{"compound": "tetragonal SrTiO3", "space_group": "I4/mcm", "system": "Ti-site Ru, charge 0, spin 1, about C1 symmetry, nucleus: Ru with 6 O at 1.90 to 2.01 Å, part of the defect and with the most spin", "method": "DD-PBE0 on HSE06 geometries", "remark": "some of the distortion may be the host's own", "spin density integrated over the atom's Voronoi cell [electrons]": 1.410}
{"compound": "Si", "system": "Bi-C pair (Bi_Si–C_Si), charge 0, spin 1/2, about C3v symmetry, nucleus: Si with 4 Si at 2.35 to 2.36 Å, 8.14 Å from the atom with the most spin, mean of 3 alike", "method": "PBEsol on HSE06 geometries", "spin density integrated over the atom's Voronoi cell [electrons]": 0.015}